DFT results

Calculations on a neutral tungsten vacancy defect (VW) (next to 4 C and 2 N) in orthorhombic W₃CrC₂N₂ [Fmm2, no. 42] (under -2.4% of biaxial strain in the (001) plane (on the ordered crystal's own axes), 24-atom cell) with GGA-PBEsol yield an average DOS within approximately ±0.4 eV of the Fermi level of 0.323 states/eV per atom, a spin polarization around the Fermi energy of -0.58 %, a total magnetic moment per cell of 0.960 μ_B and a maximum local spin moment of 0.666 μ_B.
Calculations on substitutional cesium on the barium site (CsBa) in tetragonal Cu₃YBa₂O₈ [P4/mmm, no. 123] (1 in 4) with GGA-PBE yield an average DOS within approximately ±0.4 eV of the Fermi level of 0.602 states/eV per atom.
Calculations on a neutral Zr-on-Y antisite (site 1 of 3) in YHfZr2 [P3m1] (48-atom cell) with GGA-PBE yield an average DOS within approximately ±0.4 eV of the Fermi level of 1.127 states/eV per atom.
Calculations on monoclinic Cu₃Se₂ [Cm, no. 8] with GGA-PBEsol (remark: doubtful) yield an average DOS within approximately ±0.4 eV of the Fermi level of 0.553 states/eV per atom.
With LDA, we obtain for CoCuGa3 [P3m1] an average DOS within approximately ±0.4 eV of the Fermi level of 0.342 states/eV per atom.
With GGA-PBEsol, we obtain for substitutional nitrogen on the oxygen site (NO) (next to 2 W) in orthorhombic WRuO₅ [Amm2, no. 38] (20% N) an average DOS within approximately ±0.4 eV of the Fermi level of 0.419 states/eV per atom.
With r²SCAN, we obtain for substitutional lithium on the magnesium site (LiMg) in rhombohedral Al₂CdSc₄Mg [R-3m, no. 166] (1 in 4) an average DOS within approximately ±0.4 eV of the Fermi level of 0.656 states/eV per atom.
Calculations on a neutral Ca vacancy in CaCuO2 [P4/mmm] (32-atom cell) with optB88-vdW yield an average DOS within approximately ±0.4 eV of the Fermi level of 0.256 states/eV per atom.
With LDA, we obtain for substitutional lead on the tin site (PbSn) in hexagonal SnAgAu₂ [P-6m2, no. 187] (1 in 8) an average DOS within approximately ±0.4 eV of the Fermi level of 0.456 states/eV per atom.
Calculations on rhombohedral PbBeAs₂ [R3m, no. 160] with GGA-PBE yield an average DOS within approximately ±0.4 eV of the Fermi level of 0.146 states/eV per atom.
Calculations on monoclinic Ba₂SbVO₆ [Pm, no. 6] with GGA-PBEsol yield an average DOS within approximately ±0.4 eV of the Fermi level of 0.158 states/eV per atom, a spin polarization around the Fermi energy of 56.99 % and a maximum local spin moment of 0.379 μ_B.
Calculations on La3Te2S [I4/mmm] with GGA-PBE yield an average DOS within approximately ±0.4 eV of the Fermi level of 0.616 states/eV per atom and a largest normal-mode wavenumber at the simulation cell's Brillouin-zone center of 293.9 1/cm.
Calculations on substitutional aluminum on the silicon site (AlSi) (5-fold site) in tetragonal IrLaSi₃ [I4mm, no. 107] (1 in 15) with vdW-DF-cx yield an average DOS within approximately ±0.4 eV of the Fermi level of 0.316 states/eV per atom.
Calculations on substitutional zinc on the aluminum site (ZnAl) (next to 6 Al and 6 Mg) in monoclinic Al₄Mg₃ [C2/m, no. 12] (8.33% Zn) with GGA-PBEsol (remark: doubtful: the cells may differ in a second way, such as a distortion that only some of them made, so their differences needn't come from the stated change) yield an average DOS within approximately ±0.4 eV of the Fermi level of 0.390 states/eV per atom.
Calculations on a neutral Nb-on-Co antisite in C15 NbCo2 [Fd-3m] (24-atom cell) with LDA yield an average DOS within approximately ±0.4 eV of the Fermi level of 1.451 states/eV per atom and a maximum local spin moment of 0.003 μ_B.
Calculations on substitutional zirconium on the titanium site (ZrTi) (3-fold site) in hexagonal Ti₃C₂Ge [P6₃/mmc, no. 194] (16.7% Zr) with PW91 yield an average DOS within approximately ±0.4 eV of the Fermi level of 0.313 states/eV per atom.